First-principles data

Sr2PdAuIn4 (space group Amm2, orthorhombic), (010) face, film 6.8 angstroms in thickness / HSE06 / E_vac − E_F: 3.3 eV
Lu4S5O3 (space group Cm, monoclinic) / LDA / directional harmonic mean hole mass ⟨1/m_h*⟩⁻¹: 1.015 m_e
Ir4Co (space group R-3m, rhombohedral) / PBEsol+SOC / D(E) averaged from about 0.2 eV below to about 0.2 eV above E_F: 1.014 states/eV per atom / maximum spin magnetic moment on a single atom: 1.477 μB / largest magnitude of the atomic orbital moment μ_L: 0.088 μB
Sc2InAl2N5 (space group I4mm, tetragonal), Zr_Sc center (site 2 of 2), 1/10 substitution / TPSS / theoretical largest spacing between adjacent energy levels near the Fermi level: 0.615 eV / theoretical E_gap (HOMO-LUMO): 0.000 eV
FeCo2Pt (space group I-4m2, tetragonal), (100) face, film 7.2 angstroms in thickness / r2SCAN / D(E) averaged from about 0.2 eV below to about 0.2 eV above E_F: 0.574 states/eV per atom / spin polarisation near the Fermi level: -58.38 % / maximum spin magnetic moment on a single atom: 3.304 μB
ordered NaCl0.8Br0.2 (space group C2/m, monoclinic), (110) face, film 7.6 angstroms in thickness / HSE06 / E_vac − E_CBM: 1.8 eV
BaSrSeTe (space group R3m), (11-20) surface, 9.3 Å film / PBEsol / VBM depth below vacuum: 4.1 eV
Na4Cd4P2BiSb (space group Pm) / PBEsol / heat of formation: -0.2 eV/atom